Sc3InSi4O14 [R-3m] was studied in rSCAN, where its electron effective mass m* equals 0.66 mₑ.

Within r2SCAN, Al3InO6 [Cm] is found to have an electron effective mass m* of 0.36 mₑ.

Within TASK, MgCd3SSe3 [Cm] is found to have an electron effective mass m* of 0.20 mₑ.

InAl2P2As [Cm] was studied in LAK (remark: doubtful), where its electron effective mass m* equals 0.36 mₑ.

HfZr7N8O4 [Imm2] was studied in PBEsol (remark: doubtful: it relaxed to a cell whose proportions differ from the given one's by over 8%), where its electron effective mass m* equals 0.32 mₑ.

Within PBEsol, K3ScH2F4 [C2/m] (remark: doubtful) is found to have an electron effective mass m* of 6.56 mₑ.

Within r2SCAN, Ba2CdSb2 [Cmc21] is found to have an electron effective mass m* of 0.20 mₑ.

C$_{2}$GeSi [Pmn2$_{1}$, #31] was studied in HSE12, where its electron effective mass m* equals 0.35 mₑ.